Benchmark for high-pressure clinoenstatite (MgSiO3)

### Bulk modulus
| source | value | notes |
|---|---|---|
| r2SCAN | 121 GPa | calculated |
| r²SCAN+U | 121 GPa | calculated |
| expt. | 106.9 GPa | high-pressure clinoenstatite, 300 K, isothermal, uncertainty 26 GPa |
| expt. | 104 GPa | clinoenstatite HP-C2/c, high-pressure phase |